[DFT (r2SCAN)] LaCuSb2 (P4/nmm): electrical resistivity due to phonon scattering at 300 K in the direction of highest conductivity, calculated with r²SCAN = 29.02 micro-ohm cm, resistivity anisotropy ρ_max/ρ_min (r2SCAN) = 11.67, phonon-limited resistivity at 77 K from the Ziman formula (r2SCAN) = 8.84 micro-ohm cm, temperature coefficient of the phonon-limited resistivity at 300 K in r2SCAN = 0.343 % per K, electron transport lifetime τtr at 300 K (Drude model, r2SCAN) = 5.2 fs, r2SCAN plasma frequency = 4.76 eV
[DFT (r2SCAN)] Li7TaO6 (R3, no. 146): maximum thickness-extensional electromechanical coupling k_t² = 2.4 %, highest longitudinal piezoelectric charge constant = 6.4 pC/N, e33,max = 0.64 C m⁻², maximum e31,f = 0.81 C m⁻², maximum piezoelectric voltage constant g33 = 58.8 mV m/N, (e31,f²/ε)_max = 6.3 GPa
[DFT (r2SCAN)] La2CdO2Se2 (P42/nmc): magnetic moment = 0.00 μB/atom
[DFT (r2SCAN)] SrY2Te2Br4 (C2/m): magnetic moment = 0.00 μB/atom